YSc6N7 (space group #166) by PET-OMat-S (machine-learned potential) → single-crystal elastic constant C44 139.2 GPa, Hill-averaged Poisson ratio 0.195, aggregate compressional wave velocity V_P 9.140 km/s, isotropic aggregate V_S 5.626 km/s, Debye temperature from elastic wave velocities 807.8 K